DFT results

| Formula | Space group | Case | Theory | Result |
|---|---|---|---|---|
| HfTi2Cu3 | P-3m1 | on the lattice of HfTi2Zn3 | AM05 | magnetic moment per atom 0.40 μB per atom |
| Ta2Mo | P4/nmm | - | GGA-PBEsol | single-crystal elastic constant C33 326.1 GPa; single-crystal elastic constant C44 81.94 GPa; Poisson's ratio (Voigt–Reuss–Hill average) 0.337; longitudinal sound velocity vl (polycrystalline) 4.750 km/s; polycrystalline transverse sound velocity 2.356 km/s; Debye temperature derived from elastic moduli 307.5 K |